crystal & space group & functional & result \\
\hline
TiTa$_5$C$_3$ & C2/m, No. 12 & r²SCAN & mean Bader basin volume (Ti) 10.0 Å³; mean Bader basin volume (Ta) 15.8 Å³; mean Bader basin volume (C) 11.8 Å³ \\
Hf$_2$Cu$_7$ & C2/m, No. 12 & r²SCAN & mean Bader basin volume (Hf) 13.8 Å³; mean Bader basin volume (Cu) 13.4 Å³ \\